| compound | symmetry | functional | result |
|---|---|---|---|
| orthorhombic Ti₃RhN | No. 63 | r²SCAN | net magnetic moment μ 0.00 μ_B/atom |
| tetragonal ordered AgIn₀.₅Ga₀.₅Te₂ | No. 82 | G0W0 from r²SCAN (with r²SCAN's spin-orbit coupling added) | smallest direct bandgap in single-shot GW (G₀W₀) with spin–orbit effects 0.99 eV; calculated difference between the direct and fundamental band gaps (G0W0+SOC) 0.00 eV |